Calculated properties

r2SCAN+rVV10 gives trigonal Ca2H3I (P-3m1) a mass per unit volume of 3.54 g/cm3, an energy above the convex hull of competing phases of 26 meV/atom and an atomization energy per atom of 3.12 eV atom⁻¹.
DFT (r2SCAN) predicts that cubic RhZn7 (Fm-3m) has a mass per unit volume of 8.49 g/cm3, an energy above the convex hull of competing phases of 45 meV/atom, an atomization energy per atom of 2.15 eV atom⁻¹ and an electronic DOS g(EF) of 0.31 per eV per atom.
DFT (r2SCAN) gives Pr4FeSn8 (Pmm2) a mass per unit volume of 7.32 g/cm3, an energy above the convex hull of competing phases of 26 meV/atom and an electronic DOS g(EF) of 0.34 per eV per atom.
vdW-DF3-opt2 gives orthorhombic SiAsS (Pnna) a mass per unit volume of 3.28 g/cm3 and an energy above the convex hull of competing phases of -5 meV/atom.
DFT (r2SCAN) predicts that hexagonal Co3Ru (P-6m2) has a mass per unit volume of 9.97 g/cm3, an energy above the convex hull of competing phases of 150 meV/atom, an atomization energy per atom of 4.97 eV atom⁻¹ and an electronic DOS g(EF) of 0.63 per eV per atom.
In the lab, PdBi (P63/mmc) shows a density of 11.88 g/cm³ (sobolevskite, X-ray density). DFT (r2SCAN) gives hexagonal PdBi (P63/mmc) a mass per unit volume of 11.57 g/cm3, an energy above the convex hull of competing phases of -47 meV/atom, an atomization energy per atom of 3.49 eV atom⁻¹ and an electronic DOS g(EF) of 0.42 per eV per atom.
DFT-PBEsol gives hexagonal LiRh (P-6m2) a mass per unit volume of 7.06 g/cm3, an energy above the convex hull of competing phases of -11 meV/atom and an electronic DOS g(EF) of 0.76 per eV per atom.
DFT (r2SCAN) predicts that kagome FeSn has a mass per unit volume of 7.89 g/cm3, an energy above the convex hull of competing phases of 69 meV/atom, an atomization energy per atom of 3.89 eV atom⁻¹ and an electronic DOS g(EF) of 0.45 per eV per atom.
r2SCAN+U+rVV10 predicts that 2H-YCuO2 has a mass per unit volume of 5.03 g/cm3 and an energy above the convex hull of competing phases of 25 meV/atom.
In experiments on GaO(OH) (phase not stated), the density is 5.23 g/cm³ (orthorhombic). DFT (r2SCAN) gives β-GaO(OH) a mass per unit volume of 5.41 g/cm3, an energy above the convex hull of competing phases of 14 meV/atom and an atomization energy per atom of 4.42 eV atom⁻¹.
r2SCAN+rVV10 predicts that monoclinic NdSb3Te6 (P21/m) has a mass per unit volume of 6.21 g/cm3 and an energy above the convex hull of competing phases of 28 meV/atom.
DFT (r2SCAN) predicts that ZnInAlS4 (I-4) has a mass per unit volume of 3.50 g/cm3, an energy above the convex hull of competing phases of 3 meV/atom and an atomization energy per atom of 3.77 eV atom⁻¹.
DFT (r2SCAN) predicts that Zr5Ga2C3 (R-3m) has a mass per unit volume of 6.46 g/cm3, an energy above the convex hull of competing phases of 16 meV/atom, an atomization energy per atom of 6.58 eV atom⁻¹ and an electronic DOS g(EF) of 0.26 per eV per atom.
DFT (r2SCAN) predicts that tetragonal MgBeTe2 (I-42d) has a mass per unit volume of 4.32 g/cm3, an energy above the convex hull of competing phases of 39 meV/atom and an atomization energy per atom of 3.24 eV atom⁻¹.
r2SCAN+U predicts that monoclinic Fe2O(SO4)2 (C2/m) has a mass per unit volume of 3.42 g/cm3 and an energy above the convex hull of competing phases of 5 meV/atom.
r2SCAN+rVV10 gives tetragonal BaLa4Cu4FeO13 (P4/m) a mass per unit volume of 7.04 g/cm3, an energy above the convex hull of competing phases of -19 meV/atom, an atomization energy per atom of 5.83 eV atom⁻¹ and an electronic DOS g(EF) of 0.19 per eV per atom.